Simulation summary

## Ir(MeCp)(cod) adsorbed on Ir(211) precovered with 5.5 H per nm², 1.82 nm² cell, cod: 1,5-cyclooctadiene
rev-vdW-DF2 results
remark: an adsorbate's ring lies on the surface, and has nearly left its metal
shortest bond from adsorbate Ir to surface Ir: 2.69 Å
shortest bond from adsorbate C to surface Ir: 2.13 Å
longest C-C bond length within the adsorbate: 1.55 Å
longest Ir-C bond length within the adsorbate: 2.26 Å